Simulation summary

Li3PdF6 [R-3] | HSE06 | calculated electronic band gap 2.15 eV
thallium cerium yttrium sulfide Tl4Ce3YS8 [R-3m, #166] | r2SCAN+rVV10 | calculated electronic band gap 0.82 eV
Ca2GdBiO6 [R3] | HSE06 | calculated electronic band gap 3.59 eV
cesium thallium oxide Cs3TlO3 [C2/m, #12] | r2SCAN+rVV10 | calculated electronic band gap 2.09 eV
Co2 Cr1 Mn3 O24 P6 [P1, #1] | HSE06 | calculated electronic band gap 2.07 eV
Fe2I5Br [P1] | r2SCAN+U+rVV10 | calculated electronic band gap 1.08 eV
chromium tin fluoride CrSnF4 [C2/c, #15] | HSE06 | calculated electronic band gap 2.98 eV
thallium indium neptunium oxide TlIn2NpO8 [Cmmm, #65] | r2SCAN | calculated electronic band gap 0.98 eV
nickel palladium arsenide NiPd2As4 [C2/m, #12] | r2SCAN | calculated electronic band gap 0.00 eV
ScPdAgAl [F-43m] | r2SCAN | calculated electronic band gap 0.00 eV
Bi2PoSe2 [R3m] | HSE06 | calculated electronic band gap 0.65 eV
calcium protactinium sulfide CaPa2S6 [P-31m, #162] | HSE06 | calculated electronic band gap 2.76 eV
C13H21ClO4 [P-1, #2] | HSE06 | calculated electronic band gap 5.52 eV
potassium sodium zinc fluoride K3NaZn2F9 [P-3m1, #164] | HSE06 | calculated electronic band gap 0.00 eV
La2Ni3RhAs4 [P-4m2] | r2SCAN | calculated electronic band gap 0.00 eV
Ge2TeSe [Pm] | HSE06 | calculated electronic band gap 0.20 eV
barium chromium uranium oxide Ba2CrUO6 [Fm-3m, #225] | r2SCAN+U | calculated electronic band gap 2.45 eV
manganese vanadium sulfide Mn3VS6 [R3, #146] | r2SCAN | calculated electronic band gap 0.00 eV
potassium manganese molybdenum oxide K4MnMo4O15 [P-3, #147] | r2SCAN+U | calculated electronic band gap 3.12 eV
potassium barium neptunium sulfide KBa2NpS5 [Immm, #71] | HSE06 | calculated electronic band gap 1.42 eV
cerium silver mercury chloride CeAg2HgCl8 [P2/m, #10] | HSE06 | calculated electronic band gap 1.95 eV
lanthanum iridium antimonide LaIr2Sb2 [P4/nmm, #129] | r2SCAN | calculated electronic band gap 0.00 eV
lithium bismuth copper fluoride LiBiCu2F8 [I422, #97] | HSE06 | calculated electronic band gap 4.83 eV
Bi1 Ge2 O8 Zr1 [I-4m2, #119] | r2SCAN | calculated electronic band gap 0.00 eV